First-principles data

1. Ti_Ga with added H near the a-HfO$_2$/a-InGaZnO$_4$ interface, at a depth of 2.9 Å in amorphous InGaZnO$_4$ from interface 1: hybrid DFT (HSE06) (remark: one site in one model; not checked against measurements) binding energy (positive if bound) relative to interstitial H 5.8 Å into the amorphous InGaZnO4 (Fermi level at the VBM of amorphous InGaZnO4) -0.50 eV, binding energy (positive if bound) relative to interstitial H 5.8 Å into the amorphous InGaZnO4 (Fermi level at mid-gap of amorphous InGaZnO4) -0.50 eV, binding energy (positive if bound) relative to interstitial H 5.8 Å into the amorphous InGaZnO4 (Fermi level at the CBM of amorphous InGaZnO4) -0.50 eV